monoclinic SrRu3O9 (P21/m), (021) facet, terminated by half a layer of O over O, O, Ru2O, 3 O, O, SrO, 2 Ru, SrO, O, 3 O, Ru2O, O, O, 2 O and O by DFT (r2SCAN) → E_surf 0.71 J m⁻²